cubic La$_{3}$GaO in Pm$\bar{3}$m | WC | average DOS within approximately ±0.4 eV of the Fermi level 0.688 states/eV per atom
hexagonal Nb$_{2}$CSi in P6$_{3}$/mmc | AM05 | average DOS within approximately ±0.4 eV of the Fermi level 0.374 states/eV per atom
tetragonal VRh$_{6}$Ga in P4/mmm, Ni atom occupying a Rh lattice site (next to 8 Rh and 4 V), 1 in 24 | r²SCAN+rVV10 | average DOS within approximately ±0.4 eV of the Fermi level 0.810 states/eV per atom
orthorhombic MgRuSi$_{4}$ in Fmmm, neutral Mg monovacancy, 24-atom cell | DFT (LDA) | average DOS within approximately ±0.4 eV of the Fermi level 0.236 states/eV per atom
tetragonal Pd$_{3}$Au$_{12}$In in P4/mmm, Fe atom occupying a Pd lattice site (site 1 of 2), 1 in 6 | r²SCAN+rVV10 | average DOS within approximately ±0.4 eV of the Fermi level 0.367 states/eV per atom | spin polarization near E$_{F}$ -17.66 % | cell spin magnetic moment 3.467 Bohr magnetons | largest local spin magnetic moment μ$_{spin}$ 3.448 Bohr magnetons
rhombohedral Pt$_{2}$CuIn$_{4}$ in R$\bar{3}$m | MS-PBEl | average DOS within approximately ±0.4 eV of the Fermi level 0.436 states/eV per atom
monoclinic W$_{5}$Mo$_{7}$ in P2/m, neutral W monovacancy (site 3 of 4), 24-atom cell | vdW-DF-cx | average DOS within approximately ±0.4 eV of the Fermi level 0.584 states/eV per atom
tetragonal AuCu$_{2}$Zn in I4/mmm | MS-B86bl | average DOS within approximately ±0.4 eV of the Fermi level 0.295 states/eV per atom